Within PBEsol, MgHg2S3 (Pmn21) (remark: doubtful: the gap is so narrow that the bands may be inverted) is found to have a CBM effective mass of 0.07 m_0.

Within PBEsol, Sr2ZrTiO6 (Pmm2) (at 8 GPa) is found to have a CBM effective mass of 1.25 m_0.

Within optB88-vdW, GeSi<sub>5</sub>N<sub>8</sub> (I-4) (+4.5% biaxial strain in the (100) plane) is found to have a CBM effective mass of 0.82 m_0.

Na<sub>2</sub>Be<sub>2</sub>AsSb (P-6m2) was studied in SCAN, where its CBM effective mass equals 0.46 m_0.

KLaTi<sub>2</sub>O<sub>6</sub> (Pmm2) (on the lattice of KLaHf2O6) was studied in PBE, where its CBM effective mass equals 1.55 m_0.

A sheet of MoSSe (+2% biaxial strain in its plane) was studied in vdW-DF-cx, where its CBM effective mass equals 0.49 m_0.

Within PBEsol, Mg3Zn5Te8 (Pm) is found to have a CBM effective mass of 0.12 m_0.

Within WC, YAlN<sub>2</sub> (R-3m) is found to have a CBM effective mass of 0.31 m_0.